With r²SCAN+rVV10 with HSE06 band edges, we obtain for a Ta-for-Zn substitution in MgSe2Zn [P-4m2] (alloy with ordered site occupancies, growth conditions best suited to forming the defect, μ_Ta − μ_Ta(elemental) = -0.11 eV, μ_Zn − μ_Zn(elemental) = -0.21 eV) (remark: an unsure finite-size correction; not checked against measurements) a defect formation energy at the valence band maximum (q = +3) of -1.13 eV.